According to PBE0-D3(BJ)//ωB97X-D3(BJ), the gas-phase dissociative ionization e⁻ + GeMe2(OH)2 → GeMe(OH)2 + CH3⁺ + 2 e⁻ (remark: not checked against measurements) has a thermochemical threshold at 0 K of 13.31 eV. At the CCSD(T)//ωB97X-D3(BJ) level, the loss of Br⁻ from SeO2Br2 on gas-phase electron attachment to leave neutral SeO2Br (remark: not checked against measurements) shows a thermochemical threshold at 0 K of -1.78 eV. At the PBE0-D3(BJ)//ωB97X-D3(BJ) level, the gas-phase dissociative ionization e⁻ + HfI(NMe2) → HfI⁺ + NMe2 + 2 e⁻ (remark: not checked against measurements) shows a thermochemical threshold at 0 K of 10.86 eV. At the PBE0-D3(BJ)//ωB97X-D3(BJ) level, the gas-phase dissociative ionization e⁻ + SeH(CF3) → SeH⁺ + CF3 + 2 e⁻ (remark: not checked against measurements) shows a thermochemical threshold at 0 K of 12.42 eV. According to r2SCAN-D4//ωB97X-D3(BJ), the loss of Cl⁻ from TiCl(NH3) on gas-phase electron attachment to leave neutral Ti(NH3) (remark: not checked against measurements; a ground state's spin is unsure) has a thermochemical threshold at 0 K of 1.75 eV. According to PBE0-D3(BJ)//ωB97X-D3(BJ), the gas-phase dissociative ionization e⁻ + CHFClI → CHFI + Cl⁺ + 2 e⁻ has a thermochemical threshold at 0 K of 16.33 eV. According to PBE0-D3(BJ)//ωB97X-D3(BJ), the gas-phase dissociative electron attachment e⁻ + Hf(OEt)2 → Hf(OEt) + OEt⁻ (remark: not checked against measurements) has a thermochemical threshold at 0 K of 3.51 eV. At the CCSD(T)//ωB97X-D3(BJ) level, gas-phase dissociative attachment (e + GeF2(OH)2 → OH⁻ + GeF2(OH)) (remark: not checked against measurements) shows a thermochemical threshold at 0 K of 2.81 eV. At the PBE0-D3(BJ)//ωB97X-D3(BJ) level, the gas-phase ion-pair formation e⁻ + Si(NMe2)(OMe) → Si(OMe)⁺ + NMe2⁻ + e⁻ (remark: not checked against measurements) shows a thermochemical threshold at 0 K of 9.77 eV. According to CCSD(T)//ωB97X-D3(BJ), dissociative ionization of gaseous MoBr2 into MoBr + Br⁺ + 2 e⁻ by electron impact (remark: not checked against measurements) has a thermochemical threshold at 0 K of 14.95 eV. At the r2SCAN-D4//ωB97X-D3(BJ) level, the gas-phase dissociative electron attachment e⁻ + Mo(NtBu)2(NMe2) → Mo(NtBu)2 + NMe2⁻ (remark: not checked against measurements; a ground state's spin is unsure) shows a thermochemical threshold at 0 K of 3.10 eV. At the ωB97M-V//ωB97X-D3(BJ) level, ion-pair production in the gas phase (e + MoBr(CO)2 → CO⁺ + MoBr(CO)⁻ + e) (remark: not checked against measurements; a ground state's spin is unsure) shows a thermochemical threshold at 0 K of 14.00 eV. According to B2GP-PLYP-D3(BJ)//ωB97X-D3(BJ), the gas-phase dissociative ionization e⁻ + HN3 → N2 + NH⁺ + 2 e⁻ (parent molecule: hydrazoic acid) (remark: this method's mean absolute error is over its lab check's limit; a ground state's spin is unsure) has a thermochemical threshold at 0 K of 14.20 eV. At the ωB97M-V//ωB97X-D3(BJ) level, the gas-phase dissociative electron attachment e⁻ + CuCp(C2Me2) → Cu(C2Me2)⁻ (as loosely held pieces) + Cp (C2Me2: 2-butyne) (remark: not checked against measurements) shows a thermochemical threshold at 0 K of 2.70 eV. According to PBE0-D3(BJ)//ωB97X-D3(BJ), the gas-phase dissociative electron attachment e⁻ + Si(OMe)3(OtBu) → Si(OMe)2(OtBu)⁻ + OCH3 (remark: not checked against measurements) has a thermochemical threshold at 0 K of 3.76 eV. At the r2SCAN-D4//ωB97X-D3(BJ) level, the gas-phase dissociative electron attachment e⁻ + Mo(NtBu)2(OH)2 → Mo(NtBu)2(OH) + OH⁻ (remark: not checked against measurements) shows a thermochemical threshold at 0 K of 2.81 eV. At the PBE0-D3(BJ)//ωB97X-D3(BJ) level, the electron-induced heterolytic cleavage ReO2F → ReOF⁺ + O⁻ in the gas phase (remark: not checked against measurements) shows a thermochemical threshold at 0 K of 14.46 eV. At the ωB97M-V//ωB97X-D3(BJ) level, the loss of O⁻ from PbOF2 on gas-phase electron attachment to leave neutral PbF2 (remark: not checked against measurements) shows a thermochemical threshold at 0 K of -1.03 eV. At the PBE0-D3(BJ)//ωB97X-D3(BJ) level, dissociative ionization of gaseous TiOBr2 into TiOBr + Br⁺ + 2 e⁻ by electron impact (remark: not checked against measurements) shows a thermochemical threshold at 0 K of 15.56 eV. At the PBE0-D3(BJ)//ωB97X-D3(BJ) level, ion-pair production in the gas phase (e + Co(CO)2(NO)(OH2) → H2O⁺ + Co(CO)2(NO)⁻ + e) (remark: not checked against measurements) shows a thermochemical threshold at 0 K of 11.16 eV. According to PBE0-D3(BJ)//ωB97X-D3(BJ), the gas-phase dissociative ionization e⁻ + BH2F → BHF + H⁺ + 2 e⁻ (remark: not checked against measurements) has a thermochemical threshold at 0 K of 17.91 eV. According to PBE0-D3(BJ)//ωB97X-D3(BJ), the gas-phase dissociative electron attachment e⁻ + Zn(CH2Ph)Cl → ZnCl + CH2Ph⁻ (remark: not checked against measurements) has a thermochemical threshold at 0 K of 1.70 eV. At the r2SCAN-D4//ωB97X-D3(BJ) level, the capture of a free electron by vapor-phase AuCl(C2H4) with dissociation to AuCl⁻ + C2H4 (remark: not checked against measurements) shows a thermochemical threshold at 0 K of 0.07 eV. At the B2GP-PLYP-D3(BJ)//ωB97X-D3(BJ) level, the gas-phase ion-pair formation e⁻ + Ru(allyl)Br(CO)2 → RuBr(CO)2⁻ + allyl⁺ + e⁻ (remark: not checked against measurements) shows a thermochemical threshold at 0 K of 7.36 eV. According to PBE0-D3(BJ)//ωB97X-D3(BJ), the gas-phase dissociative ionization e⁻ + In(O)Me → InO + CH3⁺ + 2 e⁻ (remark: not checked against measurements) has a thermochemical threshold at 0 K of 12.13 eV. According to PBE0-D3(BJ)//ωB97X-D3(BJ), the gas-phase dissociative electron attachment e⁻ + Ti(NEtMe)4 → Ti(NEtMe)3 + NEtMe⁻ (remark: not checked against measurements) has a thermochemical threshold at 0 K of 2.76 eV. At the PBE0-D3(BJ)//ωB97X-D3(BJ) level, the gas-phase dissociative ionization e⁻ + GaH2(OEt) → GaH2 + OEt⁺ (rearranged) + 2 e⁻ (remark: not checked against measurements) shows a thermochemical threshold at 0 K of 10.19 eV. According to PBE0-D3(BJ)//ωB97X-D3(BJ), the electron-induced heterolytic cleavage SnH3(NCO) → SnH2(NCO)⁺ + H⁻ in the gas phase (remark: not checked against measurements) has a thermochemical threshold at 0 K of 10.23 eV. At the B2GP-PLYP-D3(BJ)//ωB97X-D3(BJ) level, the gas-phase dissociative electron attachment e⁻ + RuCl2(CO) → RuCl(CO) + Cl⁻ (remark: not checked against measurements; a ground state's spin is unsure) shows a thermochemical threshold at 0 K of -0.17 eV. At the CCSD(T)//ωB97X-D3(BJ) level, the electron-induced heterolytic cleavage As(O)H → AsO⁺ + H⁻ in the gas phase (remark: not checked against measurements) shows a thermochemical threshold at 0 K of 10.05 eV. At the r2SCAN-D4//ωB97X-D3(BJ) level, dissociative ionization of gaseous AlHBr into AlH + Br⁺ + 2 e⁻ by electron impact (remark: not checked against measurements) shows a thermochemical threshold at 0 K of 15.16 eV. At the PBE0-D3(BJ)//ωB97X-D3(BJ) level, dissociative ionization of gaseous AlF2I into AlF2 + I⁺ + 2 e⁻ by electron impact (remark: not checked against measurements) shows a thermochemical threshold at 0 K of 13.77 eV.